crystal & symmetry & system & functional & remark & result \\
\hline
aqueous cleavage of the Ge-O bond of Ge(OH)3-OSiH3 (a cluster model of SiGe's oxide) by two HF & - & 3 further explicit waters, etchant at 1 mol/L, its parts already together, associative path & ωB97M-V/C-PCM//B3LYP-D4 & this method missed its lab check & Gibbs energy of the third intermediate relative to the separated reactants (adduct, 25 °C) 16.6 kJ/mol; Gibbs energy of the fourth transition state relative to the separated reactants (H transfer, 25 °C) 35.2 kJ/mol; Gibbs energy of the fourth intermediate relative to the separated reactants (adduct, 25 °C) 13.5 kJ/mol; Gibbs energy of the fifth transition state relative to the separated reactants (Ge-O breaks, 25 °C) 26.4 kJ/mol; Gibbs energy of the product complex relative to the separated reactants (25 °C) 9.1 kJ/mol \\
diamond cubic Si & Fd-3m & Te on Si's site, in its lowest form at each charge & DD-r2SCAN & - & isotropic principal value of the elastic dipole (positive if it expands the crystal) (charge 0) 6.7 eV \\
beta-Ga$_{2}$O$_{3}$ & C2/m, monoclinic & As atom occupying an O lattice site, on the O site with 4 Ga neighbours at a mean 2.01 Å, net spin 1 μB at charge +4 and 0 μB at charge +3 & DD-r2SCAN & it has rearranged away from the named sites; one charge is never the lowest (negative U); an unsure charge correction; such values missed their lab check & vertical emission energy if radiative (electron capture at charge +4) 1.46 eV; vertical photoionization energy (electron release from charge +3) 4.73 eV \\
OH-terminated amorphous Al$_{2}$O$_{3}$ (7.2 OH nm⁻²) & - & reaction O-H* + TiCl4 → O-TiCl3* + HCl, 1.11 nm² cell, gas at 10 Pa & transition-state theory on HSE06-D3(BJ)//r2SCAN+rVV10 & r2SCAN+rVV10 missed its lab check on sticking probabilities; one patch of a glass that a learned potential made; other bonds change too; the slab has a lower form; with estimated vibrations & Arrhenius activation energy of the reaction from the adsorbed state (250 °C) 0.40 eV; log10 of the rate constant of the reaction from the adsorbed state in s⁻¹ (250 °C) 8.2; log10 of the reverse rate constant in s⁻¹ (250 °C) 10.3; log10 of the reaction probability per collision (250 °C) 0.0 \\
amorphous SiO$_{2}$ surface bearing 4.1 Si-CH$_{3}$ groups per square nanometer & - & etch step (*O)3Si(CH3) + H2O(g) → (*O)2Si(CH3)(OH) + *OH (H2O breaking the Si-O back bond), at the Si that starts bonded to O at 1.61, O at 1.64, O at 1.66 and C at 1.84 Å, whose 1.66 Å bond breaks, 1.45 nm² cell & r2SCAN+rVV10 & one patch of a glass that a learned potential made; one site of one small amorphous model & Si-O distance at the transition state (a bond that the reaction forms) 1.87 Å; O-H distance at the transition state (a bond that the reaction forms) 1.20 Å; O-H distance at the transition state (a bond that the reaction breaks) 1.18 Å; Si-O distance at the transition state (a bond that the reaction breaks) 2.07 Å; lower bound on the transition state's imaginary frequency 660 cm-1 \\
Ta at the Cu/TiN coincidence phase boundary with (111) planes facing each other and N-terminated TiN & - & one solute atom per 0.66 nm², matched at 4:3 surface cells, rotated by 30°, TiN strained by -2.4% and -2.4% & r²SCAN & not checked against measurements; an idealized interface, with no sites tried inside the TiN; the two sides sheared, so it depends on the coverage & segregation energy from a substitutional site in bulk Cu (negative if bound) (most stable site) -2.48 eV \\
atomic Cu adsorbed on Cu(111) & - & - & rev-vdW-DF2 & this method missed its lab check & formation energy (against Cu(s)) 0.81 eV \\
amorphous InGaZnO4 (cooled at 270 K/ps) & - & O atom (bonded to 2 Ga and 1 Zn; 2.90 Å from the defect) at an O vacancy (charge +2; the missing O was bonded to 1 In, 1 Ga and 2 Zn; nearest metals In at 2.2 Å, Ga at 2.4 Å, Zn at 2.4 Å, Zn at 2.5 Å and In at 3.6 Å) & r²SCAN & not checked against measurements; a learned potential made the glass; without the cell's charged background, about 0.2 eV higher per unit of positive charge; with the core hole its sign may differ & initial-state O 1s binding-energy shift (relative to its element's mean in the defect-free film) 1.09 eV; initial-state O 1s binding-energy shift (relative to the same atom without the defect) 0.62 eV \\
the 180° domain wall on (010) in polar orthorhombic (Pca21) ZrO2 & - & with the tetragonal pattern reversed and the polar layers in register, which is locally Pbca, strained across the polar axis by 0% along a and -1.5% along b & LDA on r2SCAN+rVV10 geometries & not checked against measurements & wall energy -43.4 mJ/m²; barrier for the whole wall to move one step (with oxygen crossing the cation plane) 178.0 mJ/m² \\
SiMe2Cl2 adsorbed on hydroxylated anatase TiO2(001), with 4.7 terminal OH per nm² & - & coverage 0.78 per nm², intact & rev-vdW-DF2//r2SCAN+rVV10 & not checked against measurements; the real surface's reconstruction is left out & adsorption energy (negative if bound) -0.56 eV \\
amorphous phase of In-Ga-Zn-O with 2:2:1 cation stoichiometry & - & O atom (bonded to 1 In, 2 Ga and 1 Zn; to 1 In, 1 Ga and 1 Zn without the defect; 2.62 Å from the defect) at interstitial H (charge -1; as a hydroxyl; nearest metals Ga at 2.4 Å, Zn at 2.4 Å, Ga at 2.6 Å, In at 2.8 Å and Zn at 2.9 Å) & r²SCAN & not checked against measurements; a learned potential made the glass; it may ionize in a larger cell; metals trap two of the electrons, and in HSE06 such forms are almost never as stable as charge +1; without the cell's charged background, about 0.2 eV higher per unit of positive charge; with the core hole its sign may differ & initial-state O 1s binding-energy shift (relative to its element's mean in the defect-free film) 0.40 eV; initial-state O 1s binding-energy shift (relative to the same atom without the defect) 0.55 eV \\
gas-phase EI fragmentation SiH$_{2}$I + e⁻ → [SiHI]⁺ + H + 2e⁻ & - & - & CCSD(T)//ωB97X-D3(BJ) & not checked against measurements & thermochemical threshold energy at 0 K 11.26 eV \\